Computed values

Calculations on Ca₄NiGa₃ (Pmm2, No. 25) with DFT-r2SCAN yield a nearest-neighbour bond length d(Ni–Ga) of 2.38 Å, a distance between nearest gallium atoms of 2.62 Å, a nearest-neighbour bond length d(Ca–Ni) of 2.91 Å and a nearest-neighbour bond length d(Ca–Ga) of 3.02 Å. Calculations on Zr3PTe3 (P21/m) with r2SCAN+rVV10 yield a resistivity × MFP, worst axis of 104 ×10⁻¹⁶ Ω m².